- LiSnBr3 (#36), two-dimensional structure, 2 ML: rev-vdW-DF2 calculated band gap 2.67 eV